Formula, Symmetry, Method, "T_c (anisotropic Eliashberg, r2SCAN) [K]", measured
Rh2BiAs, #31, anisotropic Eliashberg theory in r²SCAN, 1.5, -
lanthanum monoiodide, #194, anisotropic Eliashberg theory in r²SCAN, 0.0, -
LaIrSi2P, #107, anisotropic Eliashberg theory in r²SCAN, 1.9, -
ZrAlSi, Cmcm, anisotropic Eliashberg theory in r²SCAN, 0.9, -
Li2MgPb3, #164, anisotropic Eliashberg theory in r²SCAN, 3.1, -
LaAgBi2, #129, anisotropic Eliashberg theory in r²SCAN, 0.6, -
BiPdSe, P213, anisotropic Eliashberg theory in r²SCAN, 0.2, superconducting temperature 1 K
PtCuBe2, #139, anisotropic Eliashberg theory in r²SCAN, 1.8, -